| Formula | Space group | System | Functional | Result | experiment |
|---|---|---|---|---|---|
| trigonal Ni2Pd4Cu3Sn3 | P3m1, #156 | - | DFT (r2SCAN) | unit-cell parameter a 4.369 Å; lattice parameter c 10.73 Å; density 10.21 g/cc; avg. NN distance rNN 2.584 Å; shortest Pd–neighbor distance in the first coordination shell 2.580 Å; maximum first-shell Pd–neighbour separation r_max 3.275 Å | - |
| trigonal MoReS3Se | P3m1, #156 | P = 4 GPa | rev-vdW-DF2 | unit-cell parameter a 3.178 Å; lattice parameter c 11.81 Å; density 7.354 g/cc; avg. NN distance rNN 2.416 Å; shortest Se–neighbor distance in the first coordination shell 2.522 Å; maximum first-shell Se–neighbour separation r_max 2.522 Å | - |
| tetragonal Zr4N2O5 | I4cm, #108 | - | hybrid DFT (HSE06) | unit-cell parameter a 10.17 Å; lattice parameter c 10.05 Å; density 6.038 g/cc; avg. NN distance rNN 2.151 Å | - |
| orthorhombic MgTa2S4 | Imm2, #44 | - | hybrid DFT (HSE06) | unit-cell parameter a 3.324 Å; cell length b 13.35 Å; lattice parameter c 5.702 Å; density 6.752 g/cc; avg. NN distance rNN 2.473 Å; shortest Mg–neighbor distance in the first coordination shell 2.554 Å | - |
| tetragonal Cr3Rh4 | I4/mmm, #139 | (001) biaxial strain, ε = +3% | DFT (r2SCAN) | unit-cell parameter a 2.718 Å; lattice parameter c 24.97 Å; density 10.22 g/cc; avg. NN distance rNN 2.538 Å; shortest Rh–neighbor distance in the first coordination shell 2.527 Å; maximum first-shell Rh–neighbour separation r_max 2.811 Å | - |
| Nb5Si3 | I4/mcm | at 12 GPa | DFT (r2SCAN) | unit-cell parameter a 6.476 Å; lattice parameter c 11.66 Å; density 7.455 g/cc; avg. NN distance rNN 2.524 Å; shortest Nb–neighbor distance in the first coordination shell 2.545 Å; maximum first-shell Nb–neighbour separation r_max 3.184 Å | Nb5Si3 (I4/mcm) at ambient pressure: density 7.16 g/cm³; Nb5Si3 (α, tetragonal, Cr5B3 type, I4/mcm) at ambient pressure: a = 6.57, c = 11.884 Å |
| rhombohedral ordered Sn0.25Ge0.75 | R3m, #160 | - | DFT (r2SCAN) | unit-cell parameter a 4.179 Å; lattice parameter c 40.97 Å; density 5.410 g/cc; avg. NN distance rNN 2.521 Å; shortest Sn–neighbor distance in the first coordination shell 2.595 Å; maximum first-shell Sn–neighbour separation r_max 2.655 Å | - |
| monoclinic AuCu5Sn6 | C2/m, #12 | - | DFT (PBEsol) | unit-cell parameter a 12.44 Å; cell length b 4.157 Å; lattice parameter c 8.824 Å; density 8.927 g/cc; avg. NN distance rNN 2.587 Å; ∠(a, c) of the conventional cell 90.24 ° | - |